First-principles data

At the r2SCAN+rVV10 with HSE06 band edges level, Sn_Te in Ba5SnTe6 in C2/m, no. 12 (4i position, fractional coordinates 0.26, 0, 0.74) (remark: further charges may be stable) shows an unpaired-spin count for q = +4 of 0.00, an unpaired-spin count for q = +2 of 0.00, an unpaired-spin count for q = 0 of 2, an unpaired-spin count for q = -1 of 1 and an unpaired-spin count for q = -2 of 0.00.
At the r²SCAN level, interstitial hydrogen diffusion in ordered Hf0.5Zr0.5O2 in Pc, no. 7 (ordered ferroelectric, 1+ charge state) shows a 2D migration barrier in the (0 1 0) plane of 0.83 eV and an upper bound to the energy barrier for migration in three dimensions of 1.36 eV.
At the r²SCAN level, the (100) surface of MgFeIr4Ga2 in P4/mmm, no. 123 (terminated by MgIr2Ga over FeIr2Ga) shows a vacuum work function of 4.59 eV.
According to r²SCAN, a randomly mixed alloy of Nb0.75Au0.25 in Im-3m, no. 229 has a V/N of 17.8 Å^3/atom.
According to r2SCAN with HSE06 band edges, Si_Ga in ordered Ga0.75Al0.25P in I-42m, no. 121 (Wyckoff site 2a, (x, y, z) = (0, 0, 0), atomic chemical potentials minimizing the defect formation energy) has a formation energy in the +1 charge state with the Fermi level at the valence band maximum of -1.00 eV, a formation energy in the 0 charge state with the Fermi level at the valence band maximum of 1.24 eV and a formation energy in the -1 charge state with the Fermi level at the valence band maximum of 3.71 eV.
According to r²SCAN, Mn at infinite dilution in τ-phase U2Co21B6 (remark: it replaces Co; with a chemical potential of 0.0 eV for the replaced atom) has a ΔH_sol (elemental solute reference) of -0.71 eV.
At the HSE06 level, Ti on Al's site next to Y on Al's site in wurtzite AlN in P63mc shows an E(0/+) - E_VBM of 3.55 eV, an E_CBM - E(0/+) of 2.05 eV, an E(-/0) - E_VBM of 4.87 eV and an E_CBM - E(-/0) of 0.73 eV.
At the r2SCAN+U level, the (100) surface of YCrWO6 in Pna21, no. 33 (terminated by a half layer of O over a half layer of O, WO, Cr, O, Y, 2 O, 2 O, Y, O, Cr, WO, 2 O, 2 O and WO, from the bulk band edges) shows a conduction band minimum below the vacuum level of 5.06 eV.
At the r²SCAN level, the (110) surface of Sc2FeRh5B2 in P4/mbm, no. 127 (terminated by 2 Fe over ScRh2 and, on the other side, terminated by ScRh2 over B) shows a mean E_surf of 2.37 J/m2 and a mean direction-averaged surface stress (tensile positive) of 2.3 N/m.
At the r²SCAN level, the Mg_Si-C_O associate in alpha-quartz silicon dioxide shows an E(-/0) - E_VBM of 4.36 eV and an E(2-/-) - E_VBM of 4.54 eV.
According to r2SCAN+rVV10, Ca2MgI6 in P-31m has a formation enthalpy of -1.63 eV per atom.
At the r2SCAN+rVV10 level, V_S[0] in ordered Sb2Se2.25S0.75 in P-1, no. 2 (under S-rich conditions, 2i site with fractional coordinates 0.4, 0.38, 0.05) shows a formation energy of 1.64 eV.